RPBE gives chlorine grain-boundary diffusion along the CSL Σ5 (310)[001] symmetric tilt boundary in face-centred cubic rhodium (remark: the same calculation in r2SCAN missed its lab check; may depend on the cell's width) a migration barrier of the Cl interstitial or interstitialcy (along [001]) of 0.85 eV.

GGA-PBEsol gives Cl diffusion along the Σ13 (431)[-111] symmetric tilt grain boundary in fcc Cu (remark: the same calculation in r2SCAN missed its lab check; may depend on the cell's width) a migration barrier of the Cl interstitial or interstitialcy (along [-111]) of 1.48 eV.

RPBE gives Cl diffusion along the coincidence interface of W(001) with TiN(001) (matched at 8:9 surface cells, rotated by 45°, TiN strained by -0.2% and -0.2%) (remark: the same calculation in r2SCAN missed its lab check; an idealized interface; may depend on the cell's width) a migration barrier of the Cl interstitial or interstitialcy (along [-100]) of 2.53 eV.